| Formula | Space group | System | Theory | WF [eV] |
|---|---|---|---|---|
| CoIr2Ni | - | slab model of the (100) surface, about 7 Å thick, with Fe for the outermost Co | DFT-PBEsol | 5.23 |
| Ag6ZnSn2 | Immm | (110) surface, 5.7 Å film | hybrid DFT (HSE06) | 4.40 |